{"compound": "InSb2O4Br", "space_group": "P4/mmm", "system": "Se atom occupying a Br lattice site, sublattice concentration 1/4", "method": "HSE06", "remark": "doubtful: it includes the strain energy of another functional's geometry", "substitution energy [eV]": 2.23}
{"compound": "Be6NiZn", "space_group": "R-3m", "system": "Ga substituting for Be (next to 10 Be, 1 Ni and 3 Zn), 1 in 24", "method": "r2SCAN+rVV10", "remark": "doubtful", "substitution energy [eV]": 0.83}
{"compound": "Sn2OF5", "space_group": "C2/m", "system": "P atom occupying an O lattice site, sublattice concentration 1/4", "method": "r2SCAN+rVV10", "remark": "doubtful: it includes the strain energy of another functional's geometry", "substitution energy [eV]": 5.57}
{"compound": "chalcopyrite CdGeP2", "system": "Ta atom occupying a Ge lattice site, sublattice concentration 1/8", "method": "PET-OMat-S (machine-learned potential)", "substitution energy [eV]": 0.25}
{"compound": "SrLa2S2F4", "space_group": "I4/mmm", "system": "As atom occupying a S lattice site, sublattice concentration 1/8", "method": "HSE06", "substitution energy [eV]": 3.35}
{"compound": "LaCo", "space_group": "P63/mmc", "system": "Ir substituting for Co, 1 in 16", "method": "r2SCAN", "remark": "doubtful: it includes the strain energy of another functional's geometry", "substitution energy [eV]": -1.61}
{"compound": "SrMgAu2Ge2", "space_group": "C2/m", "system": "In atom occupying an Au lattice site, sublattice concentration 1/8", "method": "HSE06", "remark": "doubtful", "substitution energy [eV]": 0.91}
{"compound": "SrNiAl2", "space_group": "Cmcm", "system": "Tl substituting for Al, 1 in 16", "method": "rev-vdW-DF2", "remark": "doubtful: it includes the strain energy of another functional's geometry", "substitution energy [eV]": 0.77}